Computed values

monolayer WS<sub>2</sub> supported on Zr(0001); r²SCAN+rVV10 (remark: the sheet didn't stay whole); unrelaxed work of separation: 2.61 J/m²; spacing: 1.84 Å; work function of the contact: 4.42 eV; change of vacuum level on adding the sheet: 0.0819 eV
Fm-3m SrO(100) on Fm-3m KF(100), fit 2; r²SCAN+rVV10; work of separation: 0.265 J/m²; shortest distance across: 2.89 Å; interface dipole: 0.866 eV
Hf<sub>2</sub>C [#136]; r²SCAN; bulk modulus: 186 GPa
rhombohedral KYS<sub>2</sub>(10-14) with a fcc Cu(110) overlayer, coincidence cell 2; r²SCAN+rVV10 (remark: this method failed a lab check: work of separation); work of separation: 0.916 J/m²